formula  symmetry  method  E_vac − E_CBM (semilocal DFT) [eV]  E_vac − E_VBM (semilocal DFT) [eV]
(010)-oriented β-NaFeO2-type InLiSe2 surface  -  r2SCAN meta-GGA  4.15  6.34
(110)-oriented monoclinic GaInAg2Te2Se2 surface  C2, #5  r2SCAN+rVV10  4.63  5.37
(110)-oriented cubic Al7GaLa8O24 surface  Pm-3m, #221  r2SCAN meta-GGA  2.30  6.32
(110)-oriented cubic ordered Ga0.875Al0.125As surface  F-43m, #216  r2SCAN+rVV10  4.06  5.20